With rev-vdW-DF2, we obtain for isolated indium adatom on an unsupported 2H-MoTe2 monolayer (remark: such values missed their lab check) a (+1/0) CTL above the VBM of 0.79 eV, a (+1/0) CTL below the CBM of 0.32 eV, an ε(+1/0) vs. vacuum of -4.29 eV, a (0/-1) CTL above the VBM of 1.40 eV, a (0/-1) CTL below the CBM of -0.29 eV and an ε(0/-1) vs. vacuum of -3.68 eV.